{"formula": "Eu2ZnSi3", "sg": "P6/mmm", "xc": "DFT (r2SCAN)", "magnetic moment per atom [Bohr magnetons per atom]": 0.00}
{"formula": "KLiLu2O4", "sg": "Amm2", "xc": "r2SCANh", "computed direct gap Eg^dir [eV]": 4.66, "density [g/cm³]": 6.75}
{"formula": "Li2InIO6", "sg": "R3", "xc": "DFT-PBE", "ΔHf [eV per atom]": -1.17}
{"formula": "CuBeInS3", "sg": "Cc", "xc": "DFT (r2SCAN)", "ΔHf [eV per atom]": -0.80}
{"formula": "BeCN2", "sg": "Cmc2_1", "xc": "r2SCAN, from the elastic constants", "longitudinal elastic wave velocity of the polycrystalline aggregate [km s⁻¹]": 11.11, "polycrystalline transverse sound velocity [km s⁻¹]": 6.07, "elastic Debye temperature [K]": 840}
{"formula": "Sc2HfO4S", "sg": "P63/mmc", "xc": "DFT-PBE", "density [g/cm³]": 5.93, "decomposition energy (negative if stable) [meV per atom]": 43, "energy of cohesion [eV per atom]": 6.93}
{"formula": "ScRu2In", "sg": "Fm-3m", "xc": "DFT (r2SCAN)", "volume [A^3/atom]": 16.4}
{"formula": "BaSrMgWO6", "sg": "F-43m", "xc": "hybrid DFT (HSE06)", "volume [A^3/atom]": 12.8}
{"formula": "Zr2P2SeS", "sg": "P4mm", "xc": "DFT (r2SCAN)", "volume [A^3/atom]": 19.1}
{"formula": "MnSeO4", "sg": "Cmcm", "xc": "r2SCAN+U fit to orders", "magnon bandwidth from energy mapping [meV]": 5, "Weiss constant from a fit to ordered spin states [K]": -50, "spin-wave velocity vsw from exchange constants fitted to different magnetic orders [km s⁻¹]": 2.5, "T_N^MF (total-energy mapping) [K]": 34}
{"formula": "NO3Cl", "sg": "Cmc2_1", "xc": "r2SCAN+D4", "magnetic moment per atom [Bohr magnetons per atom]": 0.00}
{"formula": "Ba2PbPtO6", "sg": "Fm-3m", "xc": "DFT-PBE", "volume [A^3/atom]": 15.2}